First-principles data

HSE06 hybrid DFT gives Si_i in 3C-silicon carbide (3C polytype, charge +2, spin 1, about C3v symmetry, nucleus: C with 4 Si at 1.82 to 1.90 Å, 3.66 Å from the atom with the most spin, mean of 9 alike) (remark: the ground state is unsure; the cell is far too small for this state) a principal ¹³C hyperfine value (smallest in size) of 12.5 MHz, a principal ¹³C hyperfine value (middle in size) of 12.6 MHz, a principal ¹³C hyperfine value (largest in size) of 12.7 MHz and a core-polarization part of the isotropic ¹³C hyperfine coupling of 0.61 MHz. HSE06 hybrid DFT gives the Al_Hf–C_O pair in ordered Hf0.5Zr0.5O2 (space group No. 7) (polar orthorhombic phase, Hf and Zr in alternate (001) planes, charge 0, spin 1/2, on the O site with 2 Hf and 1 Zr at a mean 2.11 Å, about C1 symmetry, nucleus: C with 1 O at 1.47 Å, 1 Al at 1.93 Å and 1 Zr at 2.31 Å, part of the defect and with the most spin) a principal ¹³C hyperfine value (smallest in size) of 11.5 MHz, a principal ¹³C hyperfine value (middle in size) of 17.5 MHz, a principal ¹³C hyperfine value (largest in size) of 217 MHz and a core-polarization part of the isotropic ¹³C hyperfine coupling of -77.5 MHz. HSE06 hybrid DFT predicts that Hg on C's site in C (space group Fd-3m) (charge -1, spin 1/2, about C3v symmetry, nucleus: C with 4 C at 1.52 to 1.55 Å, 2.28 Å from the atom with the most spin, mean of 3 alike) has a principal ¹³C hyperfine value (smallest in size) of 29.1 MHz, a principal ¹³C hyperfine value (middle in size) of 29.3 MHz, a principal ¹³C hyperfine value (largest in size) of 41.1 MHz and a core-polarization part of the isotropic ¹³C hyperfine coupling of -3.48 MHz. HSE06 hybrid DFT predicts that the C_O–La_Zr pair in monoclinic zirconia (space group No. 14) (charge 0, spin 1/2, on the O site with 4 Zr at a mean 2.21 Å, about C1 symmetry, nucleus: C with 1 O at 1.39 Å, 3 Zr at 2.15 to 2.54 Å and 1 La at 2.57 Å, part of the defect and with the most spin) has a principal ¹³C hyperfine value (smallest in size) of -14.9 MHz, a principal ¹³C hyperfine value (middle in size) of -19.7 MHz, a principal ¹³C hyperfine value (largest in size) of 144 MHz and a core-polarization part of the isotropic ¹³C hyperfine coupling of -61.1 MHz.